Hf2ZrCr2N5 (R3m), +1.5% biaxial strain in the (0001) plane; LDA; net spin moment 0.44 μ_B/atom
Sr3HfCr2O9 (C2/m, No. 12); PBE+U; net spin moment 0.13 μ_B/atom
Fe4Pt (I4/mmm, No. 139); revPBE; net spin moment 2.28 μ_B/atom
MnPtNi2 (Pmmm); LDA; net spin moment 1.17 μ_B/atom
VSn3S7Se (P3m1, No. 156), +2% (0001) biaxial strain; rev-vdW-DF2; net spin moment 0.09 μ_B/atom
VSO3F (P21/c, No. 14); r²SCAN; net spin moment 0.33 μ_B/atom
Sr2TiVTe6 (P-3m1, No. 164); r²SCAN; net spin moment 0.16 μ_B/atom
Li2MnF6 (P-3m1, No. 164), +1% (0001) biaxial strain; PBEsol; net spin moment 0.33 μ_B/atom
TiCrNbN3 (Imm2, No. 44), at 16 gigapascals; PBEsol; net spin moment 0.27 μ_B/atom
InVCSn (P3m1, No. 156), at 0.5 gigapascals; PBEsol; net spin moment 0.12 μ_B/atom
MnNbSe4 (P-6m2, No. 187); rev-vdW-DF2; net spin moment 0.37 μ_B/atom
CsTiSSe (Pmm2); optB88-vdW; net spin moment 0.25 μ_B/atom